Simulation summary

compound & space group & system & method & remark & result \\
\hline
Al$_{4}$AuBa$_{2}$Pt & Amm2, #38 & - & SG4 & - & electronic density of states near the Fermi level (within about 0.2 eV) 0.534 states/eV per atom \\
Th2Ge & I4/mcm & (101) surface, 4.6 Å film & r²SCAN & - & electronic density of states near the Fermi level (within about 0.2 eV) 0.908 states/eV per atom \\
Au$_{2}$SiTe$_{4}$ & - & (101)-oriented slab, about 10 Å thick (on the ordered crystal's own axes), with S for the outermost Te & HSE06 & - & electronic density of states near the Fermi level (within about 0.2 eV) 0.395 states/eV per atom \\
Ag$_{4}$As$_{2}$Ba(0 0 1) slab & P4$_{2}$/mnm, #136 & 8.6 Å film & r²SCAN & - & electronic density of states near the Fermi level (within about 0.2 eV) 0.249 states/eV per atom \\
Ge$_{2}$NbNi & P4/nmm, #129 & - & HSE06 & - & electronic density of states near the Fermi level (within about 0.2 eV) 0.290 states/eV per atom; spin polarisation near the Fermi level -18.13 %; maximum site-projected spin moment 0.571 μ_B \\
BaLa3 & R-3m & (11-20) surface, 11.2 Å film & r²SCAN & - & electronic density of states near the Fermi level (within about 0.2 eV) 1.656 states/eV per atom \\
GaInLaY(1 1 0) slab & P4mm, #99 & 7.8 Å film & PBEsol & - & electronic density of states near the Fermi level (within about 0.2 eV) 1.206 states/eV per atom \\
Au$_{2}$Ba$_{3}$Ge$_{4}$ & C2/m, #12 & - & optB88-vdW & - & electronic density of states near the Fermi level (within about 0.2 eV) 0.557 states/eV per atom \\
Ni$_{3}$Sn$_{2}$(10$\bar{1}$1) slab & R$\bar{3}$m, #166 & 17.6 Å film & HISS & - & electronic density of states near the Fermi level (within about 0.2 eV) 0.423 states/eV per atom \\
BiPd$_{8}$Pt$_{2}$(1 0 0) slab & C2/m, #12 & 13.8 Å film & PBEsol & - & electronic density of states near the Fermi level (within about 0.2 eV) 1.289 states/eV per atom \\
MgZn$_{2}$Zr & Fm$\bar{3}$m, #225 & - & r²SCAN & - & electronic density of states near the Fermi level (within about 0.2 eV) 0.298 states/eV per atom; ⟨v$_{F}$⟩ 5.880 10⁵ m/s \\
Au$_{2}$GaZr(1 1 0) slab & Fm$\bar{3}$m, #225 & 11.6 Å film & PBEsol & - & electronic density of states near the Fermi level (within about 0.2 eV) 0.528 states/eV per atom \\
CrZn$_{3}$Zr$_{4}$(1 1 0) slab & P4/mmm, #123 & 11.6 Å film & HSE06 & - & electronic density of states near the Fermi level (within about 0.2 eV) 0.349 states/eV per atom; spin polarisation near the Fermi level -27.60 %; maximum site-projected spin moment 3.544 μ_B \\
Nb$_{2}$PtS$_{8}$Sn & Pm, #6 & 2D sheet, 2 layers & mBEEF & - & electronic density of states near the Fermi level (within about 0.2 eV) 0.333 states/eV per atom \\
TiCo2Al3 & P4/mmm & (110) surface, 9.9 Å film & HSE06 & - & electronic density of states near the Fermi level (within about 0.2 eV) 0.483 states/eV per atom \\
AsAuSn(11$\bar{2}$0) slab & P3m1, #156 & 9.8 Å film & BEEF-vdW & - & electronic density of states near the Fermi level (within about 0.2 eV) 0.565 states/eV per atom \\
Co$_{3}$TaTi$_{2}$ & P4/mmm, #123 & - & r²SCAN & - & electronic density of states near the Fermi level (within about 0.2 eV) 0.871 states/eV per atom \\
Al$_{2}$CTi$_{6}$(1 1 1) slab & Fm$\bar{3}$m, #225 & 4.7 Å film & HSE06 & - & electronic density of states near the Fermi level (within about 0.2 eV) 0.313 states/eV per atom; spin polarisation near the Fermi level 11.95 %; maximum site-projected spin moment 0.707 μ_B \\
B$_{3}$TaTi & Cmcm, #63 & - & optB88-vdW & - & electronic density of states near the Fermi level (within about 0.2 eV) 0.167 states/eV per atom \\
CoNi$_{3}$(10$\bar{1}$0) slab & R$\bar{3}$m, #166 & 4.2 Å film & HSE06 & doubtful: the cells may be in different spin or electronic states, so their differences needn't come from the stated change & electronic density of states near the Fermi level (within about 0.2 eV) 0.266 states/eV per atom; spin polarisation near the Fermi level -15.54 %; maximum site-projected spin moment 2.159 μ_B \\
AsAuTe & C2/m, #12 & - & PBEsol & - & electronic density of states near the Fermi level (within about 0.2 eV) 0.279 states/eV per atom \\
Ni$_{3}$Sr$_{2}$ & - & (110)-oriented slab, about 9 Å thick, with Ba for the outermost Sr & vdW-DF2 & - & electronic density of states near the Fermi level (within about 0.2 eV) 0.870 states/eV per atom \\
Ni$_{2}$PtTi$_{2}$(1 0 0) slab & P4/mbm, #127 & 10.1 Å film & r²SCAN & - & electronic density of states near the Fermi level (within about 0.2 eV) 0.659 states/eV per atom \\
CaIn$_{4}$MgNi$_{2}$(0 1 0) slab & Amm2, #38 & 6.3 Å film & HSE06 & - & electronic density of states near the Fermi level (within about 0.2 eV) 0.492 states/eV per atom \\